{"formula": "reaction 13 Al(C2H5)3(g) + 3 TiF4(g) → Ti3Al(s) + 12 Al(C2H5)2F(g) + 15/2 C2H4(g) + 15/2 C2H6(g)", "xc": "ωB97M(2) with measured sublimation enthalpies and rev-vdW-DF2's formation energy of the solid", "remark": "the same calculation in ωB97M-V missed its lab check", "ΔH_rxn(298 K) [eV]": -1.81}